Crystal & Functional & net change in energy since the start [eV] \\
\hline
Si: the Si(001) surface with 1 C, 1 O and 1 H added, structure 4b8d13 & PBEsol & 0.53 \\
HfO2: monoclinic HfO2 with 1 Al and 1 H added, and 1 Hf and 2 O removed, structure 96b598 & r2SCAN meta-GGA & -3.49 \\